* rhombohedral CdIn2PbCl6 (R3): DFT (PBEsol) (remark: without LO-TO splitting) highest optical phonon frequency at Γ 257 1/cm
* monoclinic ZrTiBr8 (P2): HSE06+D3 (remark: without LO-TO splitting) highest optical phonon frequency at Γ 345 1/cm
* tetragonal Mg2SSe (I-42d): DFT (r2SCAN) (remark: without LO-TO splitting) highest optical phonon frequency at Γ 337 1/cm
* tetragonal In4AlSb5 (I-4m2): DFT (r2SCAN) (remark: without LO-TO splitting) highest optical phonon frequency at Γ 306 1/cm
* orthorhombic HgCd3O4 (Pmmm), [010] axis strained uniaxially by -1.5%: BEEF-vdW (remark: without LO-TO splitting) highest optical phonon frequency at Γ 374 1/cm
* monoclinic SrPtAs2O8 (C2/m), lattice parameters set to BaPtAs2O8 values: DFT (PBEsol) (remark: without LO-TO splitting) highest optical phonon frequency at Γ 880 1/cm
* cubic KBaTa2O6 (Fm-3m): hybrid DFT (HSE06) (remark: without LO-TO splitting) highest optical phonon frequency at Γ 822 1/cm
* orthorhombic TiV2Sn (Ama2): SevenNet-0 (machine-learned potential) (remark: without LO-TO splitting) highest optical phonon frequency at Γ 234 1/cm